## one N atom replacing one O atom in a-InGaZnO4, O site, original bond lengths 1.83 Å (Ga), 1.93 Å (Zn), 1.96 Å (Zn)
HSE06 (relaxed in HSE06) results
remark: a learned potential made the glass; not checked against measurements, and a related check on crystals missed; one site in one model
reaction energy of filling the O vacancy (negative if favourable) (from ½N2, charge 0 when empty and -1 when filled, Fermi level at the conduction band minimum): 0.26 eV
reaction energy of filling the O vacancy (negative if favourable) (from ½N2, charge +2 when empty and -1 when filled, Fermi level at the conduction band minimum): 0.78 eV